Simulation summary

- hexagonal Co4FeY (P-6m2, #187): r2SCAN heat of formation -0.12 eV per atom
- monoclinic ordered W0.75Mo0.25O2 (P2, #3): r2SCAN heat of formation -2.06 eV per atom
- orthorhombic RhSnTh (Pnma, #62): r2SCAN heat of formation -0.88 eV per atom
- RbSbOF4 (P-1): r2SCAN heat of formation -2.59 eV per atom
- tetragonal BeF4Zn (I-4, #82): r2SCAN+rVV10 heat of formation -2.95 eV per atom
- monoclinic Ca2O12Ti5 (C2/m, #12): r2SCAN heat of formation -3.34 eV per atom
- orthorhombic AcF6Y (Pmn21, #31): r2SCAN+rVV10 heat of formation -4.54 eV per atom
- tetragonal As2EuRh2 (I4/mmm, #139): r2SCAN heat of formation -0.92 eV per atom
- tetragonal La5NPb3 (I4/mcm, #140): PBE heat of formation -0.83 eV per atom
- hexagonal CuSnZr (P63mc, #186): r2SCAN heat of formation -0.42 eV per atom
- tetragonal Br6CdMgRb2 (P4/m, #83): r2SCAN heat of formation -1.63 eV per atom
- orthorhombic BaBiF6 (Cmme, #67): r2SCAN heat of formation -2.97 eV per atom
- rhombohedral N2RuW (R3m, #160): rev-vdW-DF2 heat of formation 0.06 eV per atom
- monoclinic CLi5Se2 (C2/m, #12): PBEsol heat of formation -0.91 eV per atom
- cubic LaO3Sc: PBE heat of formation -3.32 eV per atom
- CsCl-type CaHg: PBE heat of formation -0.57 eV per atom; vs measured: formation enthalpy -114 kJ/mol (298 K, Knudsen effusion mass spectrometry)
- orthorhombic O3PdSr (Cmcm, #63): PBE heat of formation -1.41 eV per atom
- ScAgSn (Pnma), no spin: r2SCAN heat of formation -0.48 eV per atom
- tetragonal CoRh2Zn (P4/mmm, #123): r2SCAN heat of formation -0.23 eV per atom
- rhombohedral Al2B6Li (R-3m, #166): PBE heat of formation -0.14 eV per atom
- Co2ZrGe (P63/mmc): r2SCAN heat of formation -0.38 eV per atom
- rhombohedral Br6LiNb (R-3, #148): r2SCAN+D4 heat of formation -1.17 eV per atom
- hexagonal Si5Sr3 (P-62m, #189): PBE heat of formation -0.38 eV per atom
- monoclinic B2FeMn (P21/m, #11): PBE heat of formation -0.44 eV per atom